First-principles data

DFT (PBE) gives cesium rubidium fluoride (Cs2RbF3) (I4/mmm) a lowest zone-center optical phonon frequency (negative if imaginary) of 37.58 cm-1 and a mean electronic dielectric constant ε∞ of 2.223.